DFT results

[DFT (r2SCAN)] LaIrSiN (space group P4/nmm, No. 129), (101)-oriented surface, terminated by La over Ir: directionally averaged tensile surface stress = -0.1 N/m